According to HSE06 on r2SCAN+rVV10 geometries, the 8-formula-unit BaTiO3 perovskite supercell with 4 Zr substituted for Ti (single SQS, relaxed to zero stress) (remark: not checked against measurements) has a ΔE vs. 0.5 BaTiO3 (perovskite) + 0.5 BaZrO3 (perovskite) of 27.4 meV per formula unit.